Simulation summary

According to DFT-HSE06, neutral antisite aluminum on the copper sublattice in AlCuCr (P4/nmm) (24-atom supercell) has an electronic DOS in a window of about ±0.4 eV centered on the Fermi energy of 0.315 states/eV per atom.
According to HSE12, AlMg3Sr4 (P4/mmm) has an electronic DOS in a window of about ±0.4 eV centered on the Fermi energy of 0.606 states/eV per atom.
According to HSE06+D3(BJ), neutral antisite gallium on the sulfur sublattice in ordered GaSe0.5S0.5 (R-3m) (32-atom supercell) has a calculated maximum gap around the Fermi energy of 0.348 eV and a calculated electronic gap between occupied and empty levels of 0.000 eV.
At the DFT (LDA) level, the (100) face of MnRbP (P4/nmm) (slab thickness = 13.4 Å) (remark: doubtful: it includes the strain energy of another functional's geometry) shows a surface energy per unit area of 0.84 J/m².